r²SCAN gives CsVOBrCl3 [P1] (-1% biaxial strain in the (100) plane) a lowest optical phonon frequency at Γ (imaginary shown as negative) of 47.83 cm⁻¹.
HSE06 predicts that SrCa2SSe2 [Immm] (-2.4% biaxial strain in the (001) plane) has a lowest optical phonon frequency at Γ (imaginary shown as negative) of 111.0 cm⁻¹.
r2SCAN+D4 gives Cs2Li4PSb [Pmm2] a lowest optical phonon frequency at Γ (imaginary shown as negative) of 27.90 cm⁻¹.
PET-OMat-S (machine-learned potential) predicts that ZrPt2Ag [P4/mmm] has a lowest optical phonon frequency at Γ (imaginary shown as negative) of 94.89 cm⁻¹.
r²SCAN gives SrMn2Sb2 [I4/mmm] (at 0.5 GPa) a lowest optical phonon frequency at Γ (imaginary shown as negative) of 72.74 cm⁻¹.
r²SCAN predicts that TiPdGe [P-62m] (-1% uniaxial strain along [11-20]) has a lowest optical phonon frequency at Γ (imaginary shown as negative) of 79.99 cm⁻¹.
HISS gives Zn2SiO4 [Imma] a lowest optical phonon frequency at Γ (imaginary shown as negative) of 105.2 cm⁻¹.
MACE-MPA-0 (machine-learned potential) predicts that Rb2AuCuTe2 [P-6m2] has a lowest optical phonon frequency at Γ (imaginary shown as negative) of 30.34 cm⁻¹.
PBEsol predicts that Li2CdSiSeTe3 [Cm] has a lowest optical phonon frequency at Γ (imaginary shown as negative) of 40.91 cm⁻¹.
HSE06 predicts that Li2RaGeSe4 [I-42m] has a lowest optical phonon frequency at Γ (imaginary shown as negative) of 55.65 cm⁻¹.
PBEsol gives Rh4Ga3Ge [P4/mmm] a lowest optical phonon frequency at Γ (imaginary shown as negative) of 61.22 cm⁻¹.
r²SCAN predicts that NaInSe2 [P-3m1] (-2% biaxial strain in the (0001) plane) has a lowest optical phonon frequency at Γ (imaginary shown as negative) of 106.8 cm⁻¹, an average high-frequency dielectric constant of 6.495 and a zero-frequency electronic refractive index (directional average) of 2.549.
r²SCAN gives MgCd2HgS4 [I-42m] (+1% biaxial strain in the (001) plane) a lowest optical phonon frequency at Γ (imaginary shown as negative) of 42.99 cm⁻¹, an average high-frequency dielectric constant of 5.501 and a zero-frequency electronic refractive index (directional average) of 2.345.
PBEsol predicts that TiMoCN [P-3m1] has a lowest optical phonon frequency at Γ (imaginary shown as negative) of 134.6 cm⁻¹, a basal-plane resistivity due to electron-phonon scattering at 300 K of 26.30 μΩ cm, a ρ_c (phonon-limited, 300 K) of 131.7 μΩ cm, a λ_ep of 0.459 and a mean free path of electrons at 300 K of 3.372 nm.
r²SCAN predicts that CsRhSe2 [P-3m1] has a lowest optical phonon frequency at Γ (imaginary shown as negative) of 54.90 cm⁻¹, a direction-averaged lattice contribution to the thermal conductivity at 300 K of 5.062 W/mK, a lattice thermal conductivity perpendicular to the c axis at 300 K of 6.367 W/mK, a lattice thermal conductivity in the c direction at 300 K of 2.452 W/mK and a directionally averaged lattice thermal conductivity at 300 K without isotope scattering of 5.149 W/mK.
PBEsol gives CaSnAs2O8 [C2/m] (on the lattice of CaSnP2O8) a lowest optical phonon frequency at Γ (imaginary shown as negative) of -81.21 cm⁻¹.